When a Ru atom (bonded to 4 O, and to 2 Al and 2 Ru of the surface) of intact adsorbed RuO4 on bare RuAl(110) (coverage 1.00 per nm²) is calculated with RPBE ΔSCF on r2SCAN+rVV10 geometries (remark: its lab check passed, but had no case like this; partly dissociated, with a bond stretched by over 18%; at best metastable, as a reacted form is lower; less sure for a transition metal in a compound), the core-level Ru 3d5/2 binding-energy shift (relative to the substrate's own line) is 0.85 eV.